Computed values

PBEsol on HSE06 geometries run on rutile SnO₂, Ru_Sn center, charge 0, spin 1, about D2h symmetry, nucleus: Sn with 6 O at 2.06 to 2.07 Å, 3.7 Å from the atom with the most spin, mean of 4 alike (remark: the isotropic part lacks core polarization) finished: ¹¹⁹Sn isotropic hyperfine parameter = -25.2 MHz, anisotropic part (A∥ − a)/2 of the ¹¹⁹Sn hyperfine interaction = 0.52 MHz
PBEsol ΔSCF on HSE06 geometries run on HfO2/SiO2 on Si(001), O atom (bonded to 1 Si at 1.56 Å and 1 Hf at 2.00 Å with an angle of 126°; 4.0 Å from the defect's centre; 0.1 Å into the amorphous HfO2 from the SiO2/HfO2 interface nearest the channel's upper face) at an O vacancy (charge 0; 3.5 Å into the amorphous HfO2 from the SiO2/HfO2 interface nearest the channel's upper face) in a stack (remark: atoms' shifts narrowly missed their lab check; one small model of the interface) finished: O 1s BE shift vs. the same atom without the defect = -0.02 eV, O 1s chemical shift due to initial-state effects, relative to the same atom in the defect-free system = 0.00 eV, screening part of the defect-induced O 1s core-level shift (same atom, with vs. without the defect) = -0.02 eV
hybrid DFT (HSE06) run on 4H-SiC (No. 186), V_C-F_C complex, C_k–C_k site pair, M(q = +2) = 1 μ_B, M(q = +1) = 0 μ_B, with the q = +1 state metastable (remark: such barriers missed their lab check, and real ones can be far lower) finished: Marcus barrier for electron capture in charge state +2 = 0.87 eV, ΔEb for hole capture, q = +1 (classical, from potential energy curves along the configuration coordinate) = 0.66 eV, Marcus barrier for hole capture in charge state +1 = 0.36 eV
r2SCAN ΔSCF on r2SCAN+rVV10 geometries run on hydroxylated α-cristobalite SiO₂(101) (single silanols, 4.9 OH/nm²), O atom (in C2H7O3Si; bonded to O and Si) of the adsorbed product of the step O-SiHMe2* + O3 → O-SiMe2(OOOH)* (earlier: SiH2Me2 binds at O-H and loses H as H2), θ = 0.61 nm⁻² (remark: its lab check passed, but had no case like this; the product may have lower forms) finished: O 1s core ionization energy (relative to the vacuum level of the surface with no adsorbate, calibrated using one experimental peak) = 538.45 eV, ΔBE(O 1s) vs. the substrate peak = 0.48 eV, initial-state contribution to the O 1s core-level shift relative to the substrate peak = 0.83 eV, relaxation contribution to the O 1s chemical shift with respect to the substrate peak = -0.35 eV
rev-vdW-DF2//r2SCAN+rVV10 run on β-Si₃N₄(0001) (NH₂: 6.0 nm⁻², NH: 6.0 nm⁻²), etch step (*N)2(*NH)SiCl + HCl(g) + H2O(g) → (*N)(*NH)SiCl2 + *NH + H2O(g) (HCl breaking the Si-N back bond (to *N), with H2O as the proton's relay), supercell cross-section 1.50 nm² (remark: not checked against measurements; a proton is already shared or passed in the adsorbed state) finished: E(slab with both reactants co-adsorbed) − E(slab) − ΣE(isolated molecules) = -1.69 eV
RPBE on r2SCAN geometries run on NiSi2 (Fm-3m), neutral Ni vacancy (remark: not checked against measurements) finished: formation energy referenced to bulk Ni = 2.22 eV
DD-r2SCAN run on α-Al₂O₃, Na_Al center, μ_tot(q = +2) = 2 μB, μ_tot(q = +1) = 3 μB, q = +1 in a metastable atomic configuration (remark: the spin is unsure) finished: (2+/+) double donor level above the valence band = 1.29 eV, (2+/+) double donor level below the conduction band = 8.86 eV
r2SCAN+rVV10 run on ZnEt2 adsorbed on bare monoclinic ZrO2(001), molecular adsorbate, areal density 0.93 nm⁻² (remark: the surface is metastable, as it has a lower form) finished: shortest C(adsorbate)-Zr(surface) bond length = 2.54 Å, shortest H(adsorbate)-Zr(surface) bond length = 2.34 Å, shortest Zn(adsorbate)-O(surface) bond length = 2.05 Å, largest change in zinc-carbon bond length on adsorption = 0.175 Å, largest change in carbon-hydrogen bond length on adsorption = 0.024 Å
rev-vdW-DF2 run on C2H5 adsorbed on Rh(111) precovered with 3.0 CH2CHCH2 per nm², 1.01 nm² cell finished: Bader charge on the adsorbate (net) = -0.16 e, adsorption-induced work function change = 0.02 eV, highest adsorbate normal-mode frequency (harmonic approximation) = 2987 cm⁻¹
r2SCAN+rVV10 on rev-vdW-DF2 geometries run on clean copper (110) surface, ordered monolayer of the phosphonic acid C18H39O3P (R-PO(OH)2 → RPO3H* + ½ H2, R = octadecyl), packing density 3.19 molecules/nm², 2 per supercell (remark: this kind of calculation missed its lab check; such changes were mostly too negative; a thicker slab binds a little more weakly) finished: work function change upon coating = -1.04 eV
DFT (r2SCAN) run on amorphous indium gallium zinc oxide with an atomic ratio of In:Ga:Zn = 10:1:1, In atom (bonded to 5 O; to 6 O without the defect; 2.47 Å from the defect) at an O vacancy (charge +2; the missing O was bonded to 2 In and 1 Zn; nearest metals Zn at 1.7 Å, In at 2.5 Å, In at 2.6 Å, In at 3.4 Å and In at 3.5 Å) (remark: not checked against measurements; a learned potential made the glass; without the cell's charged background, about 0.2 eV higher per unit of positive charge; with the core hole its sign may differ) finished: In 1s BE shift (initial state only) vs. mean In BE of the defect-free film = 0.33 eV, In 1s binding energy shift without final-state effects, relative to the same atom in the absence of the defect = 0.28 eV
RPBE on r2SCAN+rVV10 geometries run on one Cd atom on free-standing monolayer 1H-MoTe2 with O in place of one Te of the upper face (remark: not checked against measurements) finished: activation energy for passing through the sheet from above, starting from the landing site = 3.36 eV, energy barrier for penetration through the sheet from below, measured from the landing site = 3.38 eV
harmonic transition-state theory on optB88-vdW//rev-vdW-DF2 run on reaction Ir(C2H4)2(acac)* → Ir(C2H4)(acac)* + C2H4* on Ir(211) precovered with 2.2 Si per nm², 1.82 nm² cell, acac: acetylacetonate (remark: the same calculation in rev-vdW-DF2 missed its lab check on clean surfaces' barriers; an adsorbed state may be short-lived; only an estimate, as no saddle converged; may be too fast, as any rise to the separated fragments isn't counted) finished: lg(k_fwd/s⁻¹) at 200 °C = 6.2, lg(k_fwd/s⁻¹) at 300 °C = 7.3, lg(k_fwd/s⁻¹) at 400 °C = 8.1
RPBE on rescaled r2SCAN geometries run on an extra S atom in amorphous Ta4N5, in one cell, at the highest saddle of the easiest endless path, with nearby atoms N 1.96, Ta 2.40, Ta 2.46, Ta 2.47, Ta 2.76 Å away, without zero-point energy (remark: not checked against measurements; for H in metallic glasses such barriers are mostly above the measured ones; a learned potential made the glass) finished: Ea per atom for permeation from triplet S₂(g) = 2.62 eV
ωB97M-V/C-PCM//B3LYP-D4 with no outer waters and a literature proton hydration energy run on [Hf(C₄H₄O₆)(H₂O)₆]²⁺ = [Hf(C₄H₃O₆)(H₂O)₅]⁺ + H₂O + H⁺ (aqueous), ligand, in any protonation state: L-tartrate (remark: the same calculation in ωB97M-V/SMD missed its lab check) finished: dissociation constant (pKa, 25 °C) = -9.2
harmonic transition-state theory on RPBE//rev-vdW-DF2 run on loss of one N atom from adsorbed CH₂N to the surface, forming CH₂* and N*, on Al-terminated Ni₂Al₃(101̄1) (remark: a structure isn't fully relaxed) finished: lg(k_fwd/s⁻¹) at 200 °C = 3.3, lg(k_fwd/s⁻¹) at 300 °C = 5.1, lg(k_fwd/s⁻¹) at 400 °C = 6.5, common logarithm of the rate constant of the back reaction in s⁻¹ per site, at 300 °C and unit coverages = -6.5